Calculated properties

transition-state theory on ωB97M-V//r2SCAN+rVV10 run on 4H-SiC(0001) with 1 ML of H (one atop each surface Si), bis(ethylcyclopentadienyl)ruthenium adsorbed, surface cell area 0.98 nm² (remark: not checked against measurements; crowded by its periodic images; on the hexagonally stacked one of this polytype's two terraces) finished: Arrhenius activation energy of molecular desorption (250 °C) = 0.67 eV, log10 of the rate constant of molecular desorption in s⁻¹ (150 °C) = 8.8, log10 of the rate constant of molecular desorption in s⁻¹ (250 °C) = 10.4, log10 of the rate constant of molecular desorption in s⁻¹ (350 °C) = 11.4, log10 of the rate constant of molecular desorption in s⁻¹ (450 °C) = 12.1
PBEsol run on single Ru atom adsorbed on Cu(100), before reaction with the surface (remark: the same calculation in r2SCAN+rVV10 missed its lab check) finished: binding energy against the free atom (positive if bound) = 4.52 eV
transition-state theory with Eckart tunneling on r2SCAN-D4//ωB97X-D3(BJ) run on gas-phase reaction Si(CH3)3(NHSi(CH3)3) + cyclo[OSiH2OSiH2OSiH2OSiH2] → Si(CH3)3(NHSiH2OSiH2OSiH2OSiH2OSi(CH3)3), second reactant: a molecular model of a siloxane ring of four Si; surface modeled: silica (remark: not checked against measurements) finished: log10 of the rate constant in cm³ molecule⁻¹ s⁻¹ (100 °C, high-pressure limit) = -34.9, log10 of the rate constant in cm³ molecule⁻¹ s⁻¹ (200 °C, high-pressure limit) = -31.3, log10 of the rate constant in cm³ molecule⁻¹ s⁻¹ (300 °C, high-pressure limit) = -28.9, log10 of the rate constant in cm³ molecule⁻¹ s⁻¹ (400 °C, high-pressure limit) = -27.1
r2SCAN on r2SCAN+rVV10 geometries run on Ir(111) surface with a 1/4 ML (2×2) oxygen overlayer in fcc hollow sites, C atom (bonded to 3 H and C; one of 2 alike) of intact adsorbed iPrOH, surface coverage 0.98 nm⁻² (remark: the hole is probably overscreened in this small cell) finished: Bader charge of C (with the core hole, counting its charge) = -1.10 e, adsorbate's gain of Bader electrons with the core hole (which overstates the charge transfer) = 0.23
optB88-vdW//rev-vdW-DF2 run on reaction AlH(hfac)* → Al(hfac)* + H* on Rh(111), hfac: hexafluoroacetylacetonate (remark: the same calculation in rev-vdW-DF2 missed its lab check) finished: activation barrier from the adsorbed reactant = 0.11 eV
ωB97M(2)//PBE0-D3(BJ) run on the gas-phase reaction Ge(NEt2)2 → Ge(NHEt)(NEt2) + C2H4 (remark: not checked against measurements) finished: activation enthalpy at 298 K (one step) = 267.6 kJ/mol
HSE06-D3(BJ)//r2SCAN+rVV10 run on otherwise H-terminated Si(001)-(2×1), reaction SiH2Br2(g) → SiH2Br* + Br* (dissociative adsorption) at the two atoms of one dimer (bare Si and bare Si), cell area 2.36 nm² (remark: not checked against measurements) finished: adsorption energy before reaction (negative if bound) = -0.67 eV, reaction energy (from the separated reactants to the product) = -2.81 eV
harmonic transition-state theory on optB88-vdW//rev-vdW-DF2 run on RuO2(a) → RuO(a) + O(a) on the Ru(0001) surface with a preadsorbed nitrogen density of 5.9 atoms/nm², supercell area of 1.02 nm² (remark: the same calculation in rev-vdW-DF2 missed its lab check on clean surfaces' barriers; any barrier to entering the layer is left out) finished: log10 of the reaction probability per collision from the gas (300 °C, if the layer doesn't block it) = 0.0
scalar-relativistic r2SCAN run on an isolated pair of neutral S and Cs atoms, lowest electronic state found finished: highest occupied orbital energy (1.2 Å apart) = -1.66 eV, highest occupied orbital energy (1.3 Å apart) = -2.33 eV, highest occupied orbital energy (1.4 Å apart) = -2.31 eV, highest occupied orbital energy (1.5 Å apart) = -2.28 eV, highest occupied orbital energy (1.6 Å apart) = -2.18 eV, highest occupied orbital energy (1.8 Å apart) = -2.62 eV
LAK on r2SCAN geometries run on amorphous Ga-Zn-O with Ga:Zn = 2:1, Ga atom (bonded to 5 O; 3.54 Å from the defect) at an O vacancy holding one H (charge -1; as H on metal; the missing O was bonded to 2 Ga and 1 Zn; nearest metals Ga at 1.3 Å, Ga at 2.0 Å, Zn at 2.1 Å, Ga at 3.1 Å and Ga at 3.3 Å) (remark: such values missed their lab check; a learned potential made the glass; metals trap two of the electrons, and in HSE06 such forms are almost never as stable as charge +1) finished: quadrupole coupling C_Q of ⁷¹Ga = -6.3 MHz
LDA run on polar orthorhombic (Pca21) ZrO2 with Ca on 3.12% of the cation sites and compensating vacancies on 1.56% of the O sites, (111)-oriented film, ε = -3% (biaxial), one Zr31CaO63 special quasirandom structure, monodomain, x1 along the long cell axis, x3 along P referenced to fluorite (remark: not checked against measurements) finished: elastic constant C11 = 426 GPa, elastic constant C22 = 390 GPa, elastic constant C33 = 348 GPa, elastic constant C23 = 127 GPa, elastic constant C13 = 162 GPa, elastic constant C12 = 198 GPa
r2SCAN on r2SCAN+rVV10 geometries run on In substituting for Ga at the 180° domain wall on (21-30) in wurtzite GaN, IDB*-type boundary kinked every 2½ cells, advancing by displacement of its kinks, defect in the 0 charge state, 87 Å² of wall per defect (remark: not checked against measurements) finished: binding energy to the wall (positive if they attract) = 0.018 eV, size of its energy difference between the two domains = 0.000 eV
PBE0-D3(BJ)//ωB97X-D3(BJ) run on gaseous BMe(OMe)2, name: dimethoxy(methyl)borane (remark: not checked against measurements) finished: vertical ionization energy = 10.15 eV, adiabatic ionization energy = 9.75 eV
PBEsol run on tetragonal (P42/nmc) Hf0.5Zr0.5O2:Ga,F with Ga at a cation-site fraction of 6.25% and F at an anion-site fraction of 3.12%, relaxed lattice parameters and positions (zero stress), one Hf15Zr15Ga2O62F2 SQS, no configurational averaging (remark: not checked against measurements; the tetragonal cell is distorted, and is tetragonal only on average; the cell is held, and may deform if free; the atoms moved further after the cell was relaxed, which leaves some stress) finished: mean optical permittivity = 5.21
LDA run on cubic rocksalt (B1) Al0.75Sc0.25N doped with zirconium on 6.25% of the cation sites, charge-balanced by vacancies on 2.08% of the cation sites, relaxed lattice parameters and positions (zero stress), one Al32Sc12Zr3N48 SQS, no configurational averaging (remark: not checked against measurements) finished: lattice constant a = 4.182 Å
PBEsol on rescaled r2SCAN geometries run on nickel monoaluminide (NiAl) [Pm-3m, no. 221], self-supporting film (orientation (110), thickness 0.61 nm), 3-layer slab (remark: this method missed its lab check on elements' work functions) finished: work function = 4.78 eV
HSE06-D3(BJ)//r2SCAN+rVV10 run on a-HfO2 (6.7 OH/nm²), reaction O-[C5H13O2Si]* + Hf(MeCp)2Me(OMe) → O-Hf(MeCp)2(OMe)* + [C5H13O2Si]Me* (Hf(MeCp)2Me(OMe) = methoxo(methyl)bis(methylcyclopentadienyl)hafnium) at a full inhibitor layer of trimethoxy(propyl)silane (bound by Si(nPr)(OMe)3 + H* → SiC5H13O2* + CH4O; 2.5 per nm²), less one molecule per cell,, surface cell area 1.19 nm² (remark: not checked against measurements; a spectator ligand has slipped on or left its metal; one patch of a glass that a learned potential made) finished: reaction energy (from the separated reactants to the adsorbed products) = -0.01 eV
B2GP-PLYP-D3(BJ)//ωB97X-D3(BJ) run on gas-phase dissociative electron attachment e⁻ + WOCl4(OMe2) → WCl4(OMe2) + O⁻ (remark: not checked against measurements) finished: thermochemical threshold energy at 0 K = 4.92 eV
r2SCAN+rVV10 run on one Rh atom on suspended single-layer 1H-MoS2 with a vacancy cluster of one Mo plus three nearest-neighbour S atoms, cut from the top face, adsorption from the upper side, relaxed finished: Bader charge of Rh = 0.04 e, Hirshfeld moment of Rh = 0.04 μB, net spin moment = 1 μB, shortest Rh-S distance = 2.27 Å, shortest Rh-Mo distance = 2.77 Å
r2SCAN run on titanium (Ti) [P6_3/mmc, no. 194], tensile axis ∥ [10-10], all other σ_ij = 0 (remark: this method missed its lab check; in r2SCAN the structure is unstable, or nearly so, even before it's strained; run without spin, though a magnetic state lies lower at the highest stress; sensitive to the electronic smearing; earlier instabilities weren't tested) finished: ideal tensile strength (first peak of the true stress) = 12.4 GPa, ratio of the ideal strength to the Young's modulus = 0.088
r2SCAN-D4//ωB97X-D3(BJ) run on the gas-phase ion-pair formation e⁻ + SbF2Br → SbFBr⁺ + F⁻ + e⁻ (remark: not checked against measurements) finished: thermochemical threshold energy at 0 K = 9.82 eV
r2SCAN run on amorphous InGaZnO4 generated with a cooling rate of 3 K/ps, O atom (neighbours Ga at 1.81 Å (which has 3 O), Zn at 1.96 Å (4 O), In at 2.19 Å (6 O); 3.05 Å from the defect) at an O vacancy (charge +1; the missing O was bonded to 2 Ga and 1 Zn; nearest metals Ga at 1.8 Å, Zn at 2.0 Å, Ga at 2.6 Å, Ga at 3.0 Å and Zn at 3.5 Å) (remark: not checked against measurements; a learned potential made the glass; this form is never the stable one in HSE06) finished: isotropic ¹⁷O hyperfine coupling = -55.5 MHz, principal ¹⁷O hyperfine value (smallest in size) = -41.9 MHz, principal ¹⁷O hyperfine value (middle in size) = -42.2 MHz, principal ¹⁷O hyperfine value (largest in size) = -82.4 MHz
HSE06 on r2SCAN geometries run on amorphous In-Zn-O with In:Zn = 1:2, Zn atom (bonded to 4 O; 3.51 Å from the defect) at an O vacancy holding two H (charge 0; as two H on metals; the missing O was bonded to 4 In; nearest metals In at 2.3 Å, In at 2.6 Å, In at 2.6 Å, In at 2.8 Å and Zn at 3.0 Å) (remark: such values missed their lab check; a learned potential made the glass) finished: quadrupole coupling C_Q of ⁶⁷Zn = 33.0 MHz
r2SCAN ΔSCF on r2SCAN+rVV10 geometries run on amorphous Al2O3 with 7.2 OH per nm², C atom (bonded to 2 H, C and Ga; one of 3 alike) of intact adsorbed GaEt3, coverage 0.90 per nm² (remark: not checked against measurements; one small patch, and a learned potential made the glass; the surface is metastable, as it has a lower form) finished: core-level C 1s binding-energy shift (relative to C bonded to 2 H, C and Ga in gaseous GaEt3) = -1.15 eV, initial-state part of the C 1s shift (relative to C bonded to 2 H, C and Ga in gaseous GaEt3) = -0.38 eV, final-state (screening) part of the C 1s shift (relative to C bonded to 2 H, C and Ga in gaseous GaEt3) = -0.77 eV
r2SCAN-D4//ωB97X-D3(BJ) run on the gas-phase oxidative addition Ru(chd)(CO)2 + CH4 → RuH(CH3)(chd)(CO)2, chd: 1,3-cyclohexadiene (remark: the same calculation in ωB97M-V missed its lab check on activation energies) finished: activation enthalpy at 298 K (from separated reactants, singlet path) = 60.5 kJ/mol
DLPNO-CCSD(T)/CBS//B3LYP-D4 plus ωB97M-V/SMD solvation run on aqueous cleavage of the Si-Si bond of SiH2-SiH2 in the ring SiH2(SiH2)4 (a cluster model of amorphous silicon) by F⁻, 3 added explicit waters, c(etchant) = 1 mol/L, along the associative path (remark: this method missed its lab check) finished: Gibbs energy barrier at 25 °C (largest rise from the reactants or any minimum reached first) = 95.4 kJ/mol, log10 of the Eyring rate per bond in s⁻¹ (25 °C, 1 mol/L of etchant) = -3.9
PBE0-D3(BJ)/SMD//B3LYP-D4 run on Ge–H bond-breaking reaction between the OH⁻ anion and the Ge model cluster Ge(GeH3)2(OH)-H with water as solvent, 3 added explicit waters, c(etchant) = 1 mol/L, along the associative path (remark: this method missed its lab check) finished: Gibbs energy of the reactant complex relative to the separated reactants (25 °C) = 10.3 kJ/mol, Gibbs energy of the first transition state relative to the separated reactants (Ge-O forms and H transfer, 25 °C) = 39.6 kJ/mol, Gibbs energy of the first intermediate relative to the separated reactants (adduct, 25 °C) = 32.8 kJ/mol, Gibbs energy of the second intermediate relative to the separated reactants (with the bond broken and a new group on the center, 25 °C) = 88.7 kJ/mol, Gibbs energy of the third transition state relative to the separated reactants (H transfer, 25 °C) = 87.0 kJ/mol, Gibbs energy of the product complex relative to the separated reactants (25 °C) = -3.1 kJ/mol
PBEsol run on P21/c ZrO2 co-doped with 3.12% Y on the cation sublattice and 1.56% F on the anion sublattice, relaxed lattice parameters and positions (zero stress), one Zr31YO63F SQS, no configurational averaging (remark: not checked against measurements) finished: mean optical permittivity = 5.24
r2SCAN run on cubic aluminium phosphide, O(P) defect, defect charge +1, O relaxes away from the ideal site finished: on-site force constant of O (softest direction) = 5.9 eV/Å², on-site force constant of O (intermediate direction) = 11.2 eV/Å², on-site force constant of O (stiffest direction) = 11.2 eV/Å²
r2SCAN+rVV10//rev-vdW-DF2 run on MoO2Cl2 + Si → MoO2Cl + SiCl reaction with all species adsorbed on Mo(110) (remark: this method puts whole depositions too far uphill) finished: reaction energy (each species adsorbed separately) = 0.49 eV
PBEsol run on single Mo atom adsorbed on clean TaC(100), before reaction with the surface (remark: the same calculation in r2SCAN+rVV10 missed its lab check) finished: binding energy against the free atom (positive if bound) = 3.99 eV
PBE0-D3(BJ) on r2SCAN+rVV10 geometries run on p-OSG (SiCOH) with 2 CH3 per 3 Si (cell composition Si27C18O45H54), reaction Si-O + HCl → Si-Cl + H-O of one molecule with one Si-O bond, one site picked for a low-lying TS, d(Si–O) = 1.64 Å, ∠Si–O–Si = 133°, attacked Si bound to 3 O + 1 C, leaving O to 2 Si (remark: the glass is a bond-switching model; a higher saddle may lie on the way) finished: calculated gap of the cell at Γ (at the transition state) = 7.06 eV